We ran transition-state theory on ωB97M(2)//ωB97M-V on the gas-phase reaction CoCp(CO)2 + NH3 → Co(NH2)(CO)2 + CpH (remark: not checked against measurements; the saddle lies below the separated products; far from the other functionals; a ground state's spin is unsure; the products need a change of spin; the barrier from the reactants' complex may be much higher) and found that its log10 of the effective first-order rate constant in s⁻¹ for 100 Pa of coreactant at 200 °C is -29.9, its log10 of the effective first-order rate constant in s⁻¹ for 100 Pa of coreactant at 300 °C is -22.9 and its log10 of the effective first-order rate constant in s⁻¹ for 100 Pa of coreactant at 400 °C is -18.0.